thermal ALD of ruthenium on the (0001) surface of ruthenium by sequential exposure to (η5-C5H5)Ru(CO)2CH3 and (CH3)3CNH2, doses: 10 Pa for 2 s then 100 Pa for 10 s, with 5 s purges by a mean-field microkinetic model on optB88-vdW//rev-vdW-DF2 (worse than guessing on published processes) (remark: this model missed its lab check; the model has no sink for the precursor's carbon, so any that stays limits growth; no growth of Ru, with solid C favoured; that may be false, as this functional puts deposition too far uphill) → net GPC (Ru, 100 °C) 0.00 atoms/nm², net GPC (Ru, 200 °C) 0.00 atoms/nm², net GPC (Ru, 300 °C) 0.00 atoms/nm², net GPC (Ru, 400 °C) 0.00 atoms/nm²